DFT results

1. Si(100)-(2×1), with one F on each dimer atom, etch step (*Si)2(*SiF)SiF + HF(g) → (*Si)2SiF2 + *SiHF (HF breaking the Si-Si dimer bond; biaxially strained by +2%), 1.23 nm² cell: r²SCAN+rVV10 (remark: not checked against measurements) binding energy of the reactant to the surface (negative if bound) -0.43 eV
2. fully dehydroxylated α-quartz SiO2(0001) surface terminated by siloxane bridges, reaction Ta(NMe2)5 → Ta(NMe2)4* + NMe2* (dissociative adsorption), 1.44 nm² cell: RPBE//r²SCAN+rVV10 (remark: not checked against measurements) initial-state adsorption energy ΔE_ads (negative if energetically favourable) 0.45 eV